Calculations on Cs₂Rb₂AsI [Cm, #8] with MS-PBEl (remark: doubtful: it includes the strain energy of another functional's geometry) yield an enthalpy of mixing ΔH_mix from the R3̄m end members Cs₄AsI and Rb₄AsI of 3.873 meV/atom.
Calculations on CsRb₇As₂I₂ [Pm, #6] with MS-PBEl (remark: doubtful: it includes the strain energy of another functional's geometry) yield an enthalpy of mixing ΔH_mix from the R3̄m end members Cs₄AsI and Rb₄AsI of 5.895 meV/atom.